magnesium cadmium selenide MgCdSe2 (P-4m2, #115), Cd on the Se site, at the defect's most favorable μ limit | r2SCAN+rVV10 with HSE06 band edges (remark: further charges may be stable) | charge-state +2 formation energy (EF at the VB maximum) -0.28 eV | charge-state +1 formation energy (EF at the VB maximum) 1.35 eV | charge-state 0 formation energy (EF at the VB maximum) 3.23 eV | charge-state -1 formation energy (EF at the VB maximum) 5.92 eV | charge-state -2 formation energy (EF at the VB maximum) 9.09 eV
Mg2HgSe3 (Cc), Li on Mg's site, site 4a at 0.0 0.25 0.5 | r2SCAN+rVV10 with HSE06 band edges | charge-state transition level (-/0) referenced to the VBM 0.50 eV | charge-state transition level (-/0) under the CBM 1.70 eV
Y2MnSe4 (Fd-3m), (111) surface, ending in half a plane of Y over Mn | r2SCAN+rVV10 | magnetic moment within the atomic spheres of the uppermost Mn atoms 4.25 μ_B
Ca2Ge3O8 (C2/m), interstitial Ca | r2SCAN with HSE06 band edges (remark: further charges may be stable) | number of unpaired spins in charge state +2 0.00 | number of unpaired spins in charge state +1 1
Ag3BO3 (R-3c), Ge on B's site | r2SCAN with HSE06 band edges | ZPL of the conduction-band-to-defect transition (initial charge state +1) 1.16 eV | relaxation energy E_rel (electron capture, initial charge +1) 0.40 eV | mean phonon energy of the q → q − 1 electron-capture transition with q = +1 50 meV | lower limit of the Huang-Rhys parameter for electron capture at q = +1 7.9 | classical nonradiative multiphonon (NMP) barrier for electron capture in charge state +1 0.37 eV | peak photon energy emitted if electron capture by the +1 charge state is radiative 0.76 eV
monoclinic O2Zr (P21/c, #14), Ga substituting for Zr complexed with Mg substituting for Zr | HSE06 (remark: the host may rearrange around Ga_Zr–Mg_Zr(0); the host may rearrange around Ga_Zr(+2); the host may rearrange around Mg_Zr(+2)) | binding energy of the complex (positive = bound) for Fermi level at the host's own trapped hole's level 0.11 eV
HfZrO4 (Pc), Ta on Hf's site next to Y on Hf's site, an ordered alloy | PBE0 (remark: some electrons of Ta_Hf–Y_Hf(-4) may be the host's own) | charge-state transition level (4-/-) referenced to the VBM 5.63 eV
Pb4Zr3TiO12 (Cm), (010) surface, ending in half a plane of Pb2Zr2O2 over O, from the bulk band edges | HSE06 | ionization potential 5.5 eV
C18H15CrNO3 (P-1, #2), F substituting for O, lattice site 2i, frac. coords [0.41, 0.1, 0.03] | r2SCAN+rVV10 with HSE06 band edges | ZPL of the conduction-band-to-defect transition (initial charge state +1) 2.53 eV | relaxation energy E_rel (electron capture, initial charge +1) 1.00 eV | mean phonon energy of the q → q − 1 electron-capture transition with q = +1 81 meV | lower limit of the Huang-Rhys parameter for electron capture at q = +1 12.3 | classical nonradiative multiphonon (NMP) barrier for electron capture in charge state +1 0.59 eV | peak photon energy emitted if electron capture by the +1 charge state is radiative 1.53 eV
magnesium zinc oxide Mg3ZnO4 (Cmmm, #65), Li substituting for Zn | r2SCAN with HSE06 band edges (remark: further charges may be stable) | charge-state transition level (-/0) referenced to the VBM 1.06 eV | charge-state transition level (-/0) under the CBM 4.22 eV
2H-BaNiO3, N substituting for O | r2SCAN with HSE06 band edges | emission FWHM at room temperature for hole capture in charge state -1 0.44 eV
calcium gallium oxide CaGa4O7 (C2/c, #15), Ca interstitial migration, ion charge: 2, path: the easiest | HSE06 on a learned potential's paths | activation barrier for hopping 0.87 eV
gallium aluminum nitride GaAl3N4 (Pm, #6), N on the Ga site, at the defect's most favorable μ limit | r2SCAN with HSE06 band edges | formation energy for EF in the middle of the band gap 9.15 eV
MnNdOP (P4/nmm, #129), (102) face, MnO termination above P | r2SCAN | E_surf 0.9 J/m²
CuGeS7Y3 (P63, #173), Ge on the Y site | HSE06 | charge-state transition level (-/0) referenced to the VBM 0.53 eV | charge-state transition level (-/0) under the CBM 2.33 eV
Cu4P8Si (I41/a, #88), (100) face, P termination above Cu | r2SCAN | vertical relaxation of surface phosphorus (negative towards the centre of the slab) -0.40 Å